Computed values

ωB97M-V/SMD//B3LYP-D4 with 12 explicit outer waters and a learned potential's vibrations gives the aqueous conversion of [Hf(C4H3O6)(OH)3(H2O)]²⁻ (octahedral, singlet, ligand bound by 1 alcohol O and 1 carboxyl O, protonated at alcohol O) to [Hf(C4H3O6)(OH)3]²⁻ (octahedral, singlet, ligand bound by 1 alcohol O and 2 carboxyl O, protonated at alcohol O) (balanced by liquid water; ligand, in any protonation state: L-tartrate) (remark: not checked against measurements; unsure by about 10 kJ/mol) a standard free energy change ΔG° at 25 °C of 8.0 kJ mol⁻¹.
PBE0-D3(BJ)/SMD//B3LYP-D4 with no outer waters predicts that the aqueous conversion of [Sr(H2O)9]²⁺ (tricapped trigonal prismatic, singlet) to [Sr(H2O)7]²⁺ (capped trigonal prismatic, singlet) (balanced by liquid water) (remark: not checked against measurements) has a standard free energy change ΔG° at 25 °C of -6.0 kJ mol⁻¹.
r2SCAN-D4/SMD//B3LYP-D4 with no outer waters predicts that the aqueous conversion of [V(H2O)6]³⁺ (octahedral, triplet) to [V(H2O)7]³⁺ (capped octahedral, triplet) (balancing H2O in the liquid state) (remark: not checked against measurements) has a standard free energy change ΔG° at 25 °C of 25.1 kJ mol⁻¹.
PBE0-D3(BJ)/SMD//B3LYP-D4 with no outer waters predicts that the aqueous conversion of [CeCl2(OH)(H2O)5] (dodecahedral, doublet) to [CeCl2(OH)(H2O)4] (pentagonal bipyramidal, doublet) (balancing H2O in the liquid state) (remark: not checked against measurements) has a standard free energy change ΔG° at 25 °C of -0.3 kJ mol⁻¹.
r2SCAN-D4/SMD//B3LYP-D4 with no outer waters predicts that the aqueous conversion of [Pb(CH2N5)(H2O)4]⁺ (roughly square pyramidal, singlet, ligand bound by 1 ring N) to [Pb(CH2N5)(H2O)3]⁺ (seesaw, singlet, ligand bound by 1 ring N) (balanced by liquid water; ligand, in any protonation state: 5-aminotetrazolate) (remark: not checked against measurements) has a standard free energy change ΔG° at 25 °C of 6.2 kJ mol⁻¹.
r2SCAN-D4/SMD//B3LYP-D4 with no outer waters gives the aqueous conversion of [NiCl4(H2O)2]²⁻ (octahedral, triplet) to [NiCl4]²⁻ (tetrahedral, triplet) (balancing H2O in the liquid state) (remark: not checked against measurements; a species may have a lower form) a standard free energy change ΔG° at 25 °C of -16.3 kJ mol⁻¹.
r2SCAN-D4/SMD//B3LYP-D4 with no outer waters predicts that the aqueous conversion of [Zn(C2H8N2)(H2O)4]²⁺ (octahedral, singlet, ligand bound by 2 amine N) to [Zn(C2H8N2)(H2O)2]²⁺ (tetrahedral, singlet, ligand bound by 2 amine N) (balanced by liquid water; ligand, in any protonation state: ethylenediamine) (remark: not checked against measurements) has a standard free energy change ΔG° at 25 °C of 19.8 kJ mol⁻¹.
ωB97M-V/SMD//B3LYP-D4 with no outer waters predicts that the aqueous conversion of [Ge(C6H6O7)(OH)2(H2O)] (trigonal bipyramidal, singlet, ligand bound by 1 alcohol O and 1 carboxyl O, protonated at carboxyl O ×2) to [Ge(C6H7O7)(OH)3] (tetrahedral, singlet, ligand bound by 1 alcohol O, protonated at carboxyl O ×3) (balanced by liquid water; ligand, in any protonation state: citrate) (remark: not checked against measurements) has a standard free energy change ΔG° at 25 °C of 2.0 kJ mol⁻¹.
LC-ωPBE-D3(BJ)/SMD//B3LYP-D4 with no outer waters gives the aqueous conversion of [Ti(C7H4O3)(OH)2(H2O)2] (distorted octahedral, singlet, ligand bound by 1 carboxyl O and 1 phenolic O) to [Ti(C7H5O3)(OH)3] (trigonal bipyramidal, singlet, ligand bound by 1 carboxyl O and 1 phenolic O, protonated at carboxyl O) (balanced by liquid water; ligand, in any protonation state: salicylate) (remark: not checked against measurements) a standard free energy change ΔG° at 25 °C of 5.7 kJ mol⁻¹.
r2SCAN-D4/SMD//B3LYP-D4 with no outer waters predicts that the aqueous conversion of [Hf(SO4)2(H2O)4] (dodecahedral, singlet, ligand bound by 4 sulfuryl O) to [Hf(SO4)2(H2O)5] (square antiprismatic, singlet, ligand bound by 3 sulfuryl O) (balanced by liquid water; ligand, in any protonation state: sulfate) (remark: not checked against measurements) has a standard free energy change ΔG° at 25 °C of 11.3 kJ mol⁻¹.
LC-ωPBE-D3(BJ)/SMD//B3LYP-D4 with no outer waters gives the aqueous conversion of [MoOF2(OH)2]⁻ (distorted trigonal bipyramidal, doublet) to [MoOF2(OH)2(H2O)]⁻ (octahedral, doublet) (balancing H2O in the liquid state) (remark: not checked against measurements) a standard free energy change ΔG° at 25 °C of 12.3 kJ mol⁻¹.
ωB97M-V/SMD//B3LYP-D4 with 12 explicit outer waters and a learned potential's vibrations gives the aqueous conversion of [In(C3H7NO2)(OH)(H2O)4]²⁺ (octahedral, singlet, ligand bound by 1 carboxyl O, protonated at amine N) to [In(C3H7NO2)(OH)(H2O)5]²⁺ (pentagonal bipyramidal, singlet, ligand bound by 1 carboxyl O, protonated at amine N) (balanced by liquid water; ligand, in any protonation state: β-alaninate) (remark: not checked against measurements; unsure by about 10 kJ/mol) a standard free energy change ΔG° at 25 °C of 29.0 kJ mol⁻¹.
r2SCAN-D4/SMD//B3LYP-D4 with no outer waters gives the aqueous conversion of [Cu(OH)(H2O)5]⁺ (octahedral, doublet) to [Cu(OH)(H2O)4]⁺ (square pyramidal, doublet) (balanced by liquid water) (remark: not checked against measurements) a standard free energy change ΔG° at 25 °C of 2.1 kJ mol⁻¹.
LC-ωPBE-D3(BJ)/SMD//B3LYP-D4 with no outer waters predicts that the aqueous conversion of [HfF4(H2O)2] (octahedral, singlet) to [HfF4(H2O)4] (dodecahedral, singlet) (balanced by liquid water) (remark: not checked against measurements) has a standard free energy change ΔG° at 25 °C of 41.8 kJ mol⁻¹.
PBE0-D3(BJ)/SMD//B3LYP-D4 with no outer waters gives the aqueous conversion of [Cu(C4H3O6)(H2O)3]⁻ (square pyramidal, doublet, ligand bound by 1 alcohol O and 1 carboxyl O, protonated at alcohol O) to [Cu(C4H3O6)(H2O)2]⁻ (square planar, doublet, ligand bound by 1 alcohol O and 1 carboxyl O, protonated at alcohol O) (balanced by liquid water; ligand, in any protonation state: L-tartrate) (remark: not checked against measurements) a standard free energy change ΔG° at 25 °C of -4.2 kJ mol⁻¹.
PBE0-D3(BJ)/SMD//B3LYP-D4 with no outer waters predicts that the aqueous conversion of [Ga(C4H3O6)(H2O)3] (octahedral, singlet, ligand bound by 1 alcohol O and 2 carboxyl O, protonated at alcohol O) to [Ga(C4H4O6)(OH)(H2O)3] (octahedral, singlet, ligand bound by 1 alcohol O and 1 carboxyl O, protonated at alcohol O and carboxyl O) (balanced by liquid water; ligand, in any protonation state: L-tartrate) (remark: not checked against measurements) has a standard free energy change ΔG° at 25 °C of 6.4 kJ mol⁻¹.
ωB97M-V/SMD//B3LYP-D4 with no outer waters predicts that the aqueous conversion of [Ti(C8H5O4)(OH)3(H2O)2] (distorted octahedral, singlet, ligand bound by 1 carboxyl O, protonated at carboxyl O) to [Ti(C8H5O4)(OH)3(H2O)] (octahedral, singlet, ligand bound by 2 carboxyl O, protonated at carboxyl O) (balanced by liquid water; ligand, in any protonation state: phthalate) (remark: not checked against measurements) has a standard free energy change ΔG° at 25 °C of -7.9 kJ mol⁻¹.
PBE0-D3(BJ)/SMD//B3LYP-D4 with no outer waters gives the aqueous conversion of [Co(C2H3N4)(H2O)5]⁺ (octahedral, quartet, ligand bound by 1 ring N) to [Co(C2H4N4)(OH)(H2O)4]⁺ (octahedral, quartet, ligand bound by 1 ring N, protonated at ring N) (balanced by liquid water; ligand, in any protonation state: 3-amino-1,2,4-triazole) (remark: not checked against measurements) a standard free energy change ΔG° at 25 °C of 7.2 kJ mol⁻¹.
ωB97M-V/SMD//B3LYP-D4 with no outer waters predicts that the aqueous conversion of [In(OH)(H2O)5]²⁺ (octahedral, singlet) to [In(OH)(H2O)6]²⁺ (pentagonal bipyramidal, singlet) (balancing H2O in the liquid state) (remark: not checked against measurements) has a standard free energy change ΔG° at 25 °C of 15.3 kJ mol⁻¹.
ωB97M-V/SMD//B3LYP-D4 with no outer waters gives the aqueous conversion of [Ce(O2)(H2O)6]²⁺ (distorted dodecahedral, singlet, ligand bound by 2 O) to [Ce(O2)(H2O)5]²⁺ (pentagonal bipyramidal, singlet, ligand bound by 2 O) (balanced by liquid water; ligand, in any protonation state: peroxide) (remark: not checked against measurements; a structure keeps a stray imaginary mode) a standard free energy change ΔG° at 25 °C of 13.8 kJ mol⁻¹.
LC-ωPBE-D3(BJ)/SMD//B3LYP-D4 with no outer waters predicts that the aqueous conversion of [Ni(C2H5O7P2)(H2O)4]⁻ (octahedral, triplet, ligand bound by 2 phosphoryl O, protonated at alcohol O and phosphoryl O) to [Ni(C2H5O7P2)(H2O)3]⁻ (octahedral, triplet, ligand bound by 3 phosphoryl O, protonated at alcohol O and phosphoryl O) (balanced by liquid water; ligand, in any protonation state: 1-hydroxyethane-1,1-diphosphonate) (remark: not checked against measurements) has a standard free energy change ΔG° at 25 °C of 0.7 kJ mol⁻¹.
r2SCAN-D4/SMD//B3LYP-D4 with no outer waters predicts that the aqueous conversion of [Zn(C2H3N3)(H2O)5]²⁺ (octahedral, singlet, ligand bound by 1 ring N, protonated at ring N) to [Zn(C2H3N3)(H2O)4]²⁺ (trigonal bipyramidal, singlet, ligand bound by 1 ring N, protonated at ring N) (balanced by liquid water; ligand, in any protonation state: 1,2,3-triazole) (remark: not checked against measurements) has a standard free energy change ΔG° at 25 °C of 11.9 kJ mol⁻¹.
PBE0-D3(BJ)/SMD//B3LYP-D4 with no outer waters predicts that the aqueous conversion of [MoO2(C6H5O2)2] (distorted octahedral, singlet, ligand bound by 2 phenolic O and 2 phenolic OH, protonated at coordinated phenolic O ×2) to [MoO(C6H4O2)(C6H5O2)(OH)] (octahedral, singlet, ligand bound by 3 phenolic O and 1 phenolic OH, protonated at coordinated phenolic O) (balanced by liquid water; ligand, in any protonation state: catecholate) (remark: not checked against measurements) has a standard free energy change ΔG° at 25 °C of -4.1 kJ mol⁻¹.
ωB97M-V/SMD//B3LYP-D4 with 12 explicit outer waters and a learned potential's vibrations predicts that the aqueous conversion of [CoCl5(H2O)]²⁻ (octahedral, singlet) to [CoCl5]²⁻ (trigonal bipyramidal, quintet) (balancing H2O in the liquid state) (remark: not checked against measurements; unsure by about 10 kJ/mol; a species may have a lower form; a closed shell was kept, though an open one is lower) has a standard free energy change ΔG° at 25 °C of 17.0 kJ mol⁻¹.